When Co$_4$ZnMnS$_8$ (F$\bar{4}$3m, no. 216) is calculated with PET-OMat-S (machine-learned potential), the shear modulus (Hill average) is 40.80 GPa, the Young's modulus (Hill average) is 106.2 GPa, the elastic constant C11 is 122.4 GPa, the elastic constant C12 is 72.16 GPa and the elastic constant C44 is 56.48 GPa.